DFT results

| Crystal | System | Method | Remark | Result |
|---|---|---|---|---|
| a free-standing (100) film of 6 cation layers cut from polar orthorhombic (Pca21) ZrO2 | polar axis c, with 4 H2O taken up on each face per 26 Å² cell | r²SCAN on r²SCAN+rVV10 geometries | not checked against measurements; some molecules are loosely bound and turn easily; sensitive to the arrangement of H | absolute difference in E_vac between the top and bottom surfaces 1.56 eV |
| free-standing (100) slab of polar orthorhombic (Pca21) HfO₂ with 6 cation layers | top and bottom surfaces each with 2 adsorbed HCl per 25 Å² cell, polar direction c | r²SCAN on r²SCAN+rVV10 geometries | not checked against measurements; sensitive to the arrangement of H | absolute difference in E_vac between the top and bottom surfaces 0.00 eV |
| T-phase (P42/nmc) Hf₀.₅Zr₀.₅O₂ (001) film with 6 layers of metal ions and vacuum on both sides | Miller indices referred to a 3.6 × 3.6 × 5.2 Å cell, alternating Hf and Zr planes, 2 O replaced by NH per 26 Å² cell on each surface | r²SCAN+rVV10 | not checked against measurements; it may have no barrier to the lower form; sensitive to the arrangement of H; only metastable | absolute difference in E_vac between the top and bottom surfaces 0.00 eV; ionisation potential shift relative to the clean slab (measured from the bulk valence band maximum, averaged over the two faces) -1.82 eV |